Computed values

Within r2SCAN+U, MgCrF6 in R-3 is found to have a shear modulus of 36 GPa and an elastic modulus of 76 GPa.

ZnGa2SiS6 in Fdd2 was studied in r2SCAN+rVV10, where its mean atomic volume equals 21 Å^3/atom.

LaYMgO4 in P21/c was studied in r2SCAN+rVV10, where its total magnetic moment per atom equals 0.0 μB/atom.

Cu2Ni4Se5 in P63/mmc was studied in r2SCAN+rVV10, where its largest atom-resolved magnetic moment equals 1.23 μ_B and its magnetic polarization J equals 0.00 T.

Within DFT (r2SCAN), Li3Te2 in P-3m1 is found to have a calculated density of 3.53 g/cm^3, an E_compound − E_competing phases of 89 meV atom⁻¹ and an energy of cohesion of 2.84 eV atom⁻¹.

the (20-1) (NH4)5KTa6Cl20 surface in Cm was studied in DFT (r2SCAN), where its specific surface energy equals 0.1 J m⁻².

La2ScGa in I4/mmm was studied in DFT (r2SCAN), where its calculated density equals 5.33 g/cm^3, its E_compound − E_competing phases equals 52 meV atom⁻¹, its energy of cohesion equals 4.04 eV atom⁻¹ and its density of states at the Fermi level equals 0.84 per eV per atom.

K3Mn5Al2TiO16 in P1 was studied in r2SCAN+rVV10 (remark: the magnetic order is undecided), where its largest atom-resolved magnetic moment equals 3.14 μ_B, its magnetic polarization J equals 0.26 T and its energy by which FM order is favored over the best competing order equals -20 meV per magnetic atom.

Sc2Ta2N in P4/nmm was studied in DFT (r2SCAN), where its mean atomic volume equals 17 Å^3/atom.

ZrOsB2 in Pnma was studied in the RPA on the bulk modulus (on r2SCAN's orbitals), where its bulk modulus K calculated within the RPA equals 262 GPa.

Within DFT (r2SCAN), RhPtZn2 in Fm-3m is found to have a shear modulus of 79 GPa and an elastic modulus of 210 GPa.

Rb3PdO2 in P41212 was studied in DFT (r2SCAN) (remark: the magnetic order is undecided), where its largest atom-resolved magnetic moment equals 0.46 μ_B, its magnetic polarization J equals 0.08 T and its energy by which FM order is favored over the best competing order equals 0.0 meV per magnetic atom.